With r2SCAN, we obtain for interstitial H in DyNiOsSi2 in P4/nmm (remark: 4f moments left out) a single-atom hydrogen binding energy in the host of -0.21 eV, a volume change on inserting one H atom of 1.9 Å³ and a net cell magnetic moment change ΔM for one added H atom of 0.00 Bohr magnetons.

Calculations on interstitial H in GdNiIn in P-62m with r2SCAN yield a single-atom hydrogen binding energy in the host of 0.80 eV, a volume change on inserting one H atom of 1.8 Å³ and a net cell magnetic moment change ΔM for one added H atom of -0.29 Bohr magnetons.

Calculations on a H_i center in C15 PrMg2 with PBE (remark: 4f moments left out) yield a single-atom hydrogen binding energy in the host of 0.40 eV, a volume change on inserting one H atom of 3.4 Å³ and a net cell magnetic moment change ΔM for one added H atom of 0.00 Bohr magnetons.

Calculations on interstitial H in Os3IrB4 in Amm2 with r2SCAN yield a single-atom hydrogen binding energy in the host of -1.42 eV, a volume change on inserting one H atom of 3.3 Å³ and a net cell magnetic moment change ΔM for one added H atom of 0.00 Bohr magnetons.

Calculations on a H_i center in Sc2NiGa8 in P4/mmm, tetragonal with r2SCAN yield a single-atom hydrogen binding energy in the host of -0.83 eV, a volume change on inserting one H atom of 5.6 Å³ and a net cell magnetic moment change ΔM for one added H atom of 0.00 Bohr magnetons.

Calculations on a H_i center in PrHoAl4 in P6/mmm, hexagonal with r2SCAN (remark: 4f moments left out) yield a single-atom hydrogen binding energy in the host of 0.32 eV, a volume change on inserting one H atom of 1.2 Å³ and a net cell magnetic moment change ΔM for one added H atom of 0.00 Bohr magnetons.

Calculations on a H_i center in CaLuPd2 in P4/mmm, tetragonal with r2SCAN yield a single-atom hydrogen binding energy in the host of 0.53 eV, a volume change on inserting one H atom of 2.3 Å³ and a net cell magnetic moment change ΔM for one added H atom of 0.00 Bohr magnetons.

Calculations on a H_i center in Ni3GaAl2 in P-3m1, trigonal with r2SCAN yield a single-atom hydrogen binding energy in the host of -0.80 eV, a volume change on inserting one H atom of 3.4 Å³ and a net cell magnetic moment change ΔM for one added H atom of 0.00 Bohr magnetons.

Calculations on a H_i center in Gd5Ni2 in C2/c, monoclinic with r2SCAN yield a single-atom hydrogen binding energy in the host of 0.89 eV, a volume change on inserting one H atom of -1.3 Å³ and a net cell magnetic moment change ΔM for one added H atom of -0.29 Bohr magnetons.

With r2SCAN, we obtain for a H_i center in TbScP2 in R-3m, rhombohedral (remark: 4f moments left out) a single-atom hydrogen binding energy in the host of -0.70 eV, a volume change on inserting one H atom of 1.2 Å³ and a net cell magnetic moment change ΔM for one added H atom of 0.00 Bohr magnetons.

With r2SCAN, we obtain for a H_i center in SmPdCd in P-62m, hexagonal (remark: 4f moments left out) a single-atom hydrogen binding energy in the host of 0.37 eV, a volume change on inserting one H atom of 3.8 Å³ and a net cell magnetic moment change ΔM for one added H atom of 0.00 Bohr magnetons.

Calculations on a H_i center in RbSrPd4 in F-43m, cubic with LDA yield a single-atom hydrogen binding energy in the host of 0.73 eV, a volume change on inserting one H atom of 7.5 Å³ and a net cell magnetic moment change ΔM for one added H atom of 0.00 Bohr magnetons.

Calculations on interstitial H in Rh2Ga9 in Pc with r2SCAN yield a single-atom hydrogen binding energy in the host of -0.35 eV, a volume change on inserting one H atom of 3.8 Å³ and a net cell magnetic moment change ΔM for one added H atom of 0.00 Bohr magnetons.

With r2SCAN, we obtain for a H_i center in C15 TbAl2 (remark: 4f moments left out) a single-atom hydrogen binding energy in the host of -0.11 eV, a volume change on inserting one H atom of 2.7 Å³ and a net cell magnetic moment change ΔM for one added H atom of 0.00 Bohr magnetons.

With r2SCAN, we obtain for interstitial H in DyRu2SiC in Cmcm (remark: 4f moments left out) a single-atom hydrogen binding energy in the host of -0.27 eV, a volume change on inserting one H atom of 2.4 Å³ and a net cell magnetic moment change ΔM for one added H atom of 0.00 Bohr magnetons.

With r2SCAN, we obtain for a H_i center in WOs3B4 in Fmm2, orthorhombic a single-atom hydrogen binding energy in the host of -1.11 eV, a volume change on inserting one H atom of 2.7 Å³ and a net cell magnetic moment change ΔM for one added H atom of 0.00 Bohr magnetons.